Simulation summary

Calculations on a surface Ni atom (bonded to H and 4 Si, and to Si of the adsorbate; 0.2 Å above the adsorbate-free surface's top heavy atom) beside intact adsorbed SiH2(NEt2)2 on clean NiSi(010) surface (indexed in Pnma with b as the shortest axis) (adsorbed at a surface density of 0.44 × 10¹⁴ per cm²) with PBEsol ΔSCF on r2SCAN+rVV10 geometries (remark: its lab check passed, but had no case like this; the thin slab distorts; the surface is metastable, as it has a lower form; its calibration, in a metal, may not carry over) yield a Ni 2p3/2 BE (vs. E_F, one-point calibration to experiment) of 853.66 eV.